ordered In0.5Ga0.5P0.5As0.5 in Cm, no. 8 (+1.5% uniaxial strain along [010], other dimensions held) was studied in PBEsol, where its strain-induced change in total energy equals 1.886 meV/atom and its uniaxial stress (+ tensile, − compressive) equals 1.758 GPa.
ordered Sn0.5Ge0.25Si0.25O2 in Cmm2, no. 35 (-4.5% uniaxial strain along [001], other dimensions held) was studied in rigid-ion Morse (force field), where its strain-induced change in total energy equals 37.78 meV/atom and its uniaxial stress (+ tensile, − compressive) equals -27.27 GPa.
zincblende silver chloride (+3% uniaxial strain along [110]) was studied in RPBE, where its strain-induced change in total energy equals 0.872 meV/atom and its uniaxial stress (+ tensile, − compressive) equals 0.405 GPa.
A15 Mo3Pt in Pm-3n, no. 223 (-2.4% uniaxial strain along [111]) was studied in MACE-MPA-0 (machine-learned potential), where its strain-induced change in total energy equals 4.326 meV/atom and its uniaxial stress (+ tensile, − compressive) equals -3.744 GPa.
Within PBE, AuCu3Sn4 in P2/m, no. 10 (-0.8% biaxial strain in the (001) plane) (remark: doubtful) is found to have a strain-induced change in total energy of 0.391 meV/atom.
CoNiCu in C2, no. 5 (-3% biaxial strain in the (010) plane) was studied in PBEsol (remark: doubtful), where its strain-induced change in total energy equals 24.27 meV/atom.
Within Buckingham (force field), titanium dioxide(B) in C2/m, no. 12 (+1% uniaxial strain along [010]) is found to have a strain-induced change in total energy of 1.084 meV/atom and a uniaxial stress (+ tensile, − compressive) of 2.889 GPa.
Hf2TiNbN4 in R3m, no. 160 (-1% biaxial strain in the (0001) plane) was studied in PBEsol (remark: doubtful), where its strain-induced change in total energy equals 3.317 meV/atom.
Within PBE+D3(BJ), HfSnS2Se2 in P3m1 (-4.5% biaxial strain in the (0001) plane, other dimensions held) is found to have a strain-induced change in total energy of 50.64 meV/atom and an average in-plane stress (σ_xx + σ_yy)/2 (tensile > 0) of -8.307 GPa.
ordered Mg0.5Zn0.5Te in R3m, no. 160 (-1% uniaxial strain along [11-20]) was studied in PBEsol, where its strain-induced change in total energy equals 0.478 meV/atom and its uniaxial stress (+ tensile, − compressive) equals -0.479 GPa.
ordered Sn0.5Ge0.5O2 in Cmmm, no. 65 (+0.8% uniaxial strain along [100]) was studied in PBE, where its strain-induced change in total energy equals 0.583 meV/atom and its uniaxial stress (+ tensile, − compressive) equals 2.437 GPa.
Co2NiSi6 in I4/mmm, no. 139 (+2% uniaxial strain along [110]) was studied in GFN1-xTB (tight binding), where its strain-induced change in total energy equals 0.456 meV/atom and its uniaxial stress (+ tensile, − compressive) equals 0.741 GPa.